Calculations on Mg3B2N4 [P42/nnm] with r²SCAN yield a crystal density of 1.88 g/cm³, a decomposition energy (negative if stable) of 131 meV per atom and a crystal binding energy relative to isolated atoms of 5.07 eV per atom.
Calculations on MoBa2N2 [P63/m] with r²SCAN yield a formation energy from the elements of -0.74 eV per atom.
With r²SCAN, we obtain for NiNb3Si2 [I4/mcm] an atomic volume of 15.0 Å3/atom.
With r2SCAN+rVV10, we obtain for the (10-10) surface plane of Ca5Sb3 [P63/mcm] an E_surf of 0.79 J m-2.
Calculations on GeSb2O7 [C2/c] with r2SCAN+rVV10 yield a net magnetization of 0.00 μB per atom.
Calculations on ZnAl2Se4 [P3m1] with r²SCAN yield a formation energy from the elements of -0.88 eV per atom.
With r²SCAN, we obtain for ZnSrSb3 [P21/m] a crystal density of 5.98 g/cm³, a decomposition energy (negative if stable) of 8 meV per atom, a crystal binding energy relative to isolated atoms of 2.72 eV per atom and a density of states at the Fermi energy of 0.07 per eV per atom.
Calculations on ZnPdIrRuNiY [Cm] with r²SCAN yield an atomic volume of 15.3 Å3/atom.
With r2SCAN+rVV10, we obtain for VAs [P63/mmc] a crystal density of 6.47 g/cm³, a crystal binding energy relative to isolated atoms of 4.67 eV per atom and a density of states at the Fermi energy of 0.31 per eV per atom. In experiments on VAs (Pnma), the density is 6.28 g/cm³.
With HSE06+D3, we obtain for C2NF3 [R3m] an atomic volume of 16.9 Å3/atom.
Calculations on Ba8Se5S2 [I4/mmm] with SCAN yield a formation energy from the elements of -2.18 eV per atom.
With r2SCAN+U, we obtain for BaFe6O10 [F23] a modulus of rigidity of 26 GPa and a modulus of elasticity in tension of 70 GPa.
Calculations on ZnMn3Nb3Si2 [P-62m] with r²SCAN yield a largest local moment of 3.30 μB, a saturation magnetisation μ_0M_s of 0.72 T, a modulus of the electron spin polarization P(E_F) of 24 % and an energy advantage of parallel spin alignment over the best alternative arrangement of 31 meV per magnetic atom.
Calculations on Ni3Mg3CuLiO8 [R-3m] (start: HSE06) with spin-polarised G0W0@HSE06 (with r2SCAN+U's spin-orbit coupling added) yield an E_g (HSE06+G0W0+SOC) of 2.42 eV, an energy separation between spin-up and spin-down conduction band minima from one-shot GW on HSE06 with spin-orbit interaction of 3.12 eV and an energy of the lowest unoccupied d state above the CBM (G0W0 on HSE06, with SOC) of 0.00 eV.
Calculations on IrHfPtO6 [Pca21] with r²SCAN (remark: without spin-orbit coupling) yield a theoretical electronic band gap of 0.34 eV.
Calculations on GeNbO4 [R-3m] with r²SCAN yield a theoretical electronic band gap of 0.00 eV.
With r2SCAN+rVV10, we obtain for Rh3SbTe5 [Cm] a formation energy from the elements of -0.49 eV per atom.
Calculations on K2NaCr3H12 [C2/c] with HSE06 yield a theoretical smallest direct band-gap energy E_g,dir of 3.23 eV.
Calculations on the (100) surface of NbO(PO4) [I-4m2] with r²SCAN yield an E_surf of 1.25 J m-2.
With r2SCAN+DMFT at 600 K, paramagnetic, we obtain for Cr5ZnN2 [C2/m] (double counting: following, bands: r2scan, kelvin: 600) a charge gap of the paramagnetic DMFT solution of 0.0 eV, a DMFT persistent local moment of 1.15 μB and an instantaneous local moment from dynamical mean-field theory of 2.42 μB.
Calculations on In2Ge2S3 [Cm] with r2SCAN+rVV10 yield a formation energy from the elements of -0.21 eV per atom.
With r2SCAN+U, we obtain for Fe2SiO8P [Pmma] a largest local moment of 4.01 μB, a saturation magnetisation μ_0M_s of 0.82 T, a modulus of the electron spin polarization P(E_F) of 95 % and an energy advantage of parallel spin alignment over the best alternative arrangement of 8 meV per magnetic atom.
With r2SCAN+rVV10, we obtain for WP2Se7 [P1] a formation energy from the elements of -0.17 eV per atom.
Calculations on full-Heusler VCo2Si with r²SCAN yield a crystal density of 7.33 g/cm³, a decomposition energy (negative if stable) of -59 meV per atom, a crystal binding energy relative to isolated atoms of 5.16 eV per atom and a density of states at the Fermi energy of 0.67 per eV per atom.
Calculations on VTiCa2N4 [R-3m] (double counting: fixed, bands: pbesol, kelvin: 600) with PBEsol+DMFT at 600 K with a fixed double counting yield a magnetic-ion contribution to the states at the poorer edge of the DMFT gap (0 if there is no gap or a wide band sets it) of 0.00 %.
Calculations on the (111) surface of ScNiSi2 [Cmcm] (no spin) with r²SCAN yield an electron work function of 4.23 eV.
With r²SCAN, we obtain for VO2 [I-4m2] a formation energy from the elements of -2.44 eV per atom. Measurements on VO2 (monoclinic, P21/c) find a formation enthalpy of -713.8 kJ/mol (298 K).
With r2SCAN+U, we obtain for Ni2Sc2O5 [Cmcm] a formation energy from the elements of -2.66 eV per atom.
Calculations on W4Ge3 [I4/mmm] with r²SCAN yield a crystal density of 13.57 g/cm³, a decomposition energy (negative if stable) of 299 meV per atom, a crystal binding energy relative to isolated atoms of 5.92 eV per atom and a density of states at the Fermi energy of 0.38 per eV per atom.
Calculations on YAu4P2F [Cmce] with r2SCAN+rVV10 yield a net magnetization of 0.00 μB per atom.
Calculations on CsCl-type PtSc with r²SCAN yield a net magnetization of 0.00 μB per atom.
With r²SCAN, we obtain for Al2La [P42/mmc] an atomic volume of 25.7 Å3/atom.